Simulation summary

HSE06 run on Si, Au-F pair (Au_Si–F_i), charge +1, spin 1/2, about Cs symmetry, nucleus: Si with 4 Si at 2.35 to 2.36 Å, 3.69 Å from the atom with the most spin, mean of 2 alike (remark: the isotropic part lacks core polarization) finished: isotropic ²⁹Si hyperfine coupling a = -15.7 MHz, axial ²⁹Si hyperfine coupling b (A∥ = a + 2b) = -2.86 MHz